First-principles data

Formula & Symmetry & System & Functional & Remark & Electron effective mass [electron masses] & experimental value \\
\hline
Cl5 Nb1 & P6$_{3}$/mmc, no. 194 & - & rev-vdW-DF2 & doubtful & 3.58 & - \\
S & Cmcm & at 3 GPa & rev-vdW-DF2 & - & 0.50 & - \\
TlCdCrI6 & P312 & - & LDA & - & 0.64 & - \\
ScSbSeTe2 & R3m & - & vdW-DF-cx & - & 1.12 & - \\
B1 In2 N4 Sc1 & R3m, no. 160 & - & PBEsol & - & 0.15 & - \\
S1 Se5 Sn1 Zr2 & Cm, no. 8 & - & SCAN+rVV10 & doubtful: the gap is so narrow that the bands may be inverted & 0.43 & - \\
At2 Zn1 & I-42d, no. 122 & - & mTASK & - & 0.48 & - \\
KCs3I4 & Cmmm & - & LDA & - & 0.30 & - \\
C10H6S2 & P-1 & - & SCC-DFTB+LJ (tight binding) & doubtful & 7.24 & - \\
CsRbCa2Sb2 & P4mm & on the lattice of CsRbCa2Bi2 & vdW-DF3-opt1 & - & 0.21 & - \\
As2 Ba2 Cu1 Li1 & P-6m2, no. 187 & - & r2SCAN & - & 0.61 & - \\
Na2NiO2 & Immm & -1% biaxial strain in the (100) plane & mBJ & - & 2.09 & - \\
Li1 Mg1 Na1 Se4 Zr1 & P2/m, no. 10 & - & r2SCAN & - & 0.49 & - \\
orthorhombic KCNS & - & uniaxially strained by +2% along [100] & SCAN & doubtful & 0.86 & - \\
CsKH2Cl4 & I422 & - & r2SCAN & - & 0.45 & - \\
ZnO & P3m1 & - & TASK & - & 0.25 & ZnO (phase not stated): electron mass = 0.27 m_e (4 K) \\
F6 I1 Tl1 & R-3m, no. 166 & - & PBEsol & - & 1.31 & - \\
Ag1 C1 N1 & P6mm, no. 183 & - & r2SCAN & - & 0.45 & - \\
As1 Bi1 Ca2 O1 Sr2 & I4mm, no. 107 & (110) plane strained biaxially by -1.5% & r2SCAN & - & 0.23 & - \\
Hg1 Pb5 S4 Se2 & P-6m2, no. 187 & - & r2SCAN & doubtful: the gap is so narrow that the bands may be inverted & 0.34 & - \\
CsKH2Br4 & I422 & - & PBEsol & - & 0.35 & - \\
CsLaS2 & R-3m & - & LDA (VWN) & - & 0.58 & - \\
NaSrHgBi & F-43m & -1.5% biaxial strain in the (001) plane & LDA & doubtful: the gap is so narrow that the bands may be inverted & 0.16 & - \\
YTaN2O & P4mm & at 10 GPa & PBEsol & - & 0.20 & - \\